[r2SCAN, for the best-conducting or the mean polarisation] Hg2AuNbF6 (P312, No. 149): Epl of the lowest plasmon mode (best-conducting or average polarization) = 3.14 eV
[r2SCAN, for the best-conducting or the mean polarisation] Mg3PdZn3Al2 (P-62m, No. 189): Epl of the lowest plasmon mode (best-conducting or average polarization) = 12.51 eV
[r2SCAN+rVV10, for the best-conducting or the mean polarisation] HfMoTe (P4/nmm, No. 129): Epl of the lowest plasmon mode (best-conducting or average polarization) = 19.88 eV
[r2SCAN, for the best-conducting or the mean polarisation] Nb5N7 (C2/m, No. 12): Epl of the lowest plasmon mode (best-conducting or average polarization) = 14.98 eV
[PBEsol, for the best-conducting or the mean polarisation] CaZn2Ga2 (I4/mmm, No. 139), wavelength: 633, thickness: 10: Epl of the lowest plasmon mode (best-conducting or average polarization) = 12.76 eV
[r2SCAN, for the best-conducting or the mean polarisation] Li5Sr4Mg11P4 (P4/nmm, No. 129) (remark: above a zero of ε1 at 4.74 eV that is too damped to count): Epl of the lowest plasmon mode (best-conducting or average polarization) = 12.63 eV
[r2SCAN, for the best-conducting or the mean polarisation] LuIrAl (Pnma, No. 62): Epl of the lowest plasmon mode (best-conducting or average polarization) = 16.78 eV
[r2SCAN, for the best-conducting or the mean polarisation] TaTe3 (P2_1/m, No. 11), wavelength: 633, thickness: 10: Epl of the lowest plasmon mode (best-conducting or average polarization) = 18.39 eV
[r2SCAN, for the best-conducting or the mean polarisation] Lu2NiSn6 (Cmmm, No. 65): Epl of the lowest plasmon mode (best-conducting or average polarization) = 14.38 eV
[r2SCAN+rVV10, for the best-conducting or the mean polarisation] Sr5Ag6Te2 (R-3m), wavelength: 633, thickness: 10: Epl of the lowest plasmon mode (best-conducting or average polarization) = 9.58 eV
[r2SCAN+rVV10, for the best-conducting or the mean polarisation] Ca4In2N (I4_1/amd, No. 141) (remark: above a zero of ε1 at 0.70 eV that is too damped to count): Epl of the lowest plasmon mode (best-conducting or average polarization) = 10.56 eV
[r2SCAN+rVV10, for the best-conducting or the mean polarisation] Li5Cu2Ge2 (P-3m1, No. 164): Epl of the lowest plasmon mode (best-conducting or average polarization) = 14.21 eV
[r2SCAN+rVV10, for the best-conducting or the mean polarisation] Pt2InSe3 (P-3m1, No. 164): Epl of the lowest plasmon mode (best-conducting or average polarization) = 20.16 eV
[r2SCAN+rVV10, for the best-conducting or the mean polarisation] BaMg2PbSn (P4/nmm, No. 129), wavelength: 633, thickness: 10 (remark: above a zero of ε1 at 1.41 eV that is too damped to count): Epl of the lowest plasmon mode (best-conducting or average polarization) = 11.06 eV
[r2SCAN, for the best-conducting or the mean polarisation] thorium digermanide (Cmcm, No. 63) (remark: above a zero of ε1 at 2.50 eV that is too damped to count): Epl of the lowest plasmon mode (best-conducting or average polarization) = 15.36 eV
[r2SCAN, for the best-conducting or the mean polarisation] Pt5Ga3 (Cmmm, No. 65) (remark: above a zero of ε1 at 1.45 eV that is too damped to count): Epl of the lowest plasmon mode (best-conducting or average polarization) = 16.21 eV
[r2SCAN, for the best-conducting or the mean polarisation] CaAl2B6 (Pbam, No. 55) (remark: above a zero of ε1 at 2.24 eV that is too damped to count): Epl of the lowest plasmon mode (best-conducting or average polarization) = 19.54 eV
[r2SCAN, for the best-conducting or the mean polarisation] MgTe3 (Im-3m, No. 229): Epl of the lowest plasmon mode (best-conducting or average polarization) = 16.77 eV
[r2SCAN, for the best-conducting or the mean polarisation] BaGaGe (P-6m2, No. 187): Epl of the lowest plasmon mode (best-conducting or average polarization) = 11.44 eV
[r2SCAN+rVV10, for the best-conducting or the mean polarisation] Na5InS2 (P4/nmm, No. 129): Epl of the lowest plasmon mode (best-conducting or average polarization) = 2.52 eV
[r2SCAN, for the best-conducting or the mean polarisation] Mg2Ga (I41/amd): Epl of the lowest plasmon mode (best-conducting or average polarization) = 12.71 eV
[r2SCAN, for the best-conducting or the mean polarisation] Li15Cu8Si6 (P-3, No. 147), wavelength: 633, thickness: 10 (remark: above a zero of ε1 at 2.75 eV that is too damped to count): Epl of the lowest plasmon mode (best-conducting or average polarization) = 13.95 eV
[r2SCAN, for the best-conducting or the mean polarisation] CaIn3 (Pm-3m, No. 221): Epl of the lowest plasmon mode (best-conducting or average polarization) = 11.55 eV
[r2SCAN+rVV10, for the best-conducting or the mean polarisation] Y2CoTe6 (Amm2, No. 38): Epl of the lowest plasmon mode (best-conducting or average polarization) = 17.26 eV